DFT results

formula & space group & functional & result \\
\hline
AgCs$_4$CuNb$_2$S$_8$ & F222 & HSE06 hybrid DFT & mean distance from Cu to its 4 nearest neighbours 2.379 Å \\
K2CeCu2S4 & C2/m & r2SCAN meta-GGA & mean distance from Cu to its 4 nearest neighbours 2.367 Å \\
Al$_2$CuTe$_6$Zn$_2$ & P1 & r2SCAN meta-GGA & mean distance from Cu to its 4 nearest neighbours 2.572 Å \\
Li3Cu2O4 & C2/m & GGA-PBEsol & mean distance from Cu to its 4 nearest neighbours 1.883 Å \\
Cu$_4$P$_8$SiSn$_3$ & C2 & r2SCAN meta-GGA & mean distance from Cu to its 4 nearest neighbours 2.266 Å \\
AgCu$_3$Hf$_2$P$_4$ & Cm & r2SCAN meta-GGA & mean distance from Cu to its 4 nearest neighbours 2.373 Å; mean distance from Ag to its 4 nearest neighbours 2.451 Å \\
AgCd$_2$Cu$_3$Se$_8$Sn$_2$ & C2 & GGA-PBEsol & mean distance from Cu to its 4 nearest neighbours 2.398 Å; mean distance from Ag to its 4 nearest neighbours 2.579 Å \\
Cu$_3$Ge$_2$NiSi$_2$Sr$_4$ & Fmm2 & r2SCAN meta-GGA & mean distance from Cu to its 4 nearest neighbours 2.490 Å \\
CuAgZnSiSe2Te2 & C2 & HSE06 hybrid DFT & mean distance from Cu to its 4 nearest neighbours 2.517 Å; mean distance from Ag to its 4 nearest neighbours 2.688 Å \\
CuAgHgSiS4 & Pc & HSE06 hybrid DFT & mean distance from Cu to its 4 nearest neighbours 2.338 Å; mean distance from Ag to its 4 nearest neighbours 2.554 Å \\
CuAgCdGeSe2Te2 & P1 & HSE06 hybrid DFT & mean distance from Cu to its 4 nearest neighbours 2.517 Å \\
Ag$_3$Al$_2$CuGa$_2$Te$_8$ & C2 & HSE06 hybrid DFT & mean distance from Cu to its 4 nearest neighbours 2.616 Å; mean distance from Ag to its 4 nearest neighbours 2.762 Å \\